Simulation summary

PbMgSeTe (R3m) was studied in rVV10, where its D_calc equals 5.434 g/cc, its average nearest-neighbor distance equals 2.732 Å, its unit-cell parameter a equals 4.428 Å, its lattice constant c equals 23.65 Å and its mean distance between the magnesium site and the 4 closest atoms equals 2.753 Å.
Within r2SCAN meta-GGA, Hf3Cu4Ga2 intermetallic (P-62m) is found to have a D_calc of 11.08 g/cc, an average nearest-neighbor distance of 2.524 Å, a unit-cell parameter a of 6.407 Å, a lattice constant c of 3.918 Å and a mean distance between the gallium site and the 9 closest atoms of 2.673 Å.